{"compound": "Sn2TlSe3 (010) surface", "space_group": "Immm, no. 71", "method": "r2SCAN+rVV10", "specific surface energy [J/m²]": 0.30}